Calculated properties

Q: What does PBE+D4 give for an Al2PAs(11-20) slab in P3m1 (film thickness 9.8 Å)?
A: The electron affinity (EA) is 3.92 eV.

Task: estimate the PET-OMAD-S (machine-learned potential) result for Al4CuPt3 in R3.
Answer: Hill shear modulus 60.55 GPa, aggregate Young's modulus Y (VRH) 161.9 GPa, elastic tensor component C11 253.1 GPa, elastic tensor component C12 126.1 GPa, elastic tensor component C13 123.4 GPa and elastic tensor component C33 238.0 GPa

Q: What does DFT-PBEsol give for bismuth replacing titanium in rutile (titanium dioxide) (1 of 8 replaced) (remark: doubtful)?
A: The total magnetization of the cell is 0.481 μB and the largest on-site spin moment is 0.091 μB.

Task: estimate the DFT-r2SCAN result for a NbTiO4(010) slab in Cmmm (film thickness 13.4 Å).
Answer: density of states within about 0.2 eV of the Fermi energy 0.556 states/eV per atom

Task: estimate the DFT-PBEsol result for a neutral gallium-on-indium antisite in GaInS3 in R3c (supercell size: 40 atoms, reference: pure elements).
Answer: defect formation enthalpy ΔHf 0.08 eV

Q: What does DFT-PBEsol give for the (11-20) surface of MgCdSe2 in P3m1 (4.3 Å film)?
A: The electron affinity (EA) is 3.67 eV.

Q: What does SevenNet-l3i5+D3(BJ) (machine-learned potential) give for zinc zirconate in R3c?
A: The Hill shear modulus is 59.52 GPa, the aggregate Young's modulus Y (VRH) is 158.7 GPa, the elastic tensor component C11 is 261.4 GPa, the elastic tensor component C12 is 136.6 GPa, the elastic tensor component C13 is 112.2 GPa and the elastic tensor component C33 is 200.6 GPa.

Task: estimate the DFT-PBEsol result for the (0001) surface of Na in P63/mmc (12.4 Å film) (remark: doubtful).
Answer: mean distance to the closest neighbouring atom 3.657 Å and minimum interatomic distance 3.657 Å

Q: What does DFT-PBE give for CuCoSi4 in R-3m?
A: The lattice parameter a is 3.883 Å and the c-axis length is 18.99 Å.

Q: What does PET-OMAD-S+D3(BJ) (machine-learned potential) give for CuPt-ordered AlGaAs2?
A: The atomic volume is 22.1 Å^3/atom.

Task: estimate the DFT (LDA) result for a (111) film of Ta (about 10 Å thick, with Ti for the outermost Ta).
Answer: density of states within about 0.2 eV of the Fermi energy 1.397 states/eV per atom

In experiments on ZnS (P63mc), the band gap is 3.84 eV (6H).
Q: What does HSE06@PBE give for 6H-zinc sulfide?
A: The computed lowest direct bandgap is 3.191 eV.